Simulation summary

Crystal; Case; Theory; Remark; Result
hydroxylated (101) surface of α-cristobalite SiO2, 4.9 OH nm⁻², all single silanols; "reaction O-VOCl2* + H2O → O-VOCl(OH)* + HCl (co-reactant's ligand exchange; following O-H* + VOCl3 → O-VOCl2* + HCl; the grafted V is bonded to one O of the surface), cell cross-section 1.63 nm² parallel to the surface"; transition-state theory on RPBE//r²SCAN+rVV10; "r2SCAN+rVV10 missed its lab check on barriers; the products lie above the transition state"; "log10[k(300 °C)/s⁻¹], starting from the adsorbed state 2.8; log10[k(400 °C)/s⁻¹], starting from the adsorbed state 4.0"
Si(100)-(2×1), with one H on each dimer atom; reaction Si-H* + Zr(NMe2)4 → Si-Zr(NMe2)3* + HNMe2 (ligand exchange on a hydrogen-ended surface), 1.18 nm² cell; transition-state theory on HSE06-D3(BJ)//r²SCAN+rVV10; not checked against measurements; "log10[k(100 °C)/s⁻¹], starting from the adsorbed state 6.0; log10[k(200 °C)/s⁻¹], starting from the adsorbed state 7.3; log10[k(300 °C)/s⁻¹], starting from the adsorbed state 8.2; log10[k(400 °C)/s⁻¹], starting from the adsorbed state 8.7"
clean Si(001)-2×1, with one Ge atom in the nearest like top site that isn't bonded to the site; reaction SiH2Cl2(g) → SiHCl2* + H* (dissociative adsorption) at the two atoms of one dimer (bare Si and bare Si), 2.36 nm² cell; transition-state theory on r²SCAN+rVV10; this method missed its lab check on barriers; "log10[k(800 °C)/s⁻¹], starting from the adsorbed state 10.8; log10[k(1000 °C)/s⁻¹], starting from the adsorbed state 11.0"